At the r2SCAN+rVV10 level, the reaction O-H* + AlMe2(OiPr) → O-AlMe2* + iPrOH (first ligand exchange) on α-cristobalite SiO2(101) with 4.9 single silanols per nm² (1.63 nm² cell) shows a highest occupied level of the slab (after the step, with any gaseous product gone, relative to vacuum) of -6.50 eV, a lowest unoccupied level of the slab (after the step, with any gaseous product gone, relative to vacuum) of -1.65 eV and a change in the cell's outward dipole (after the step, with any gaseous product gone, from the surface before the step) of 0.00 e Å.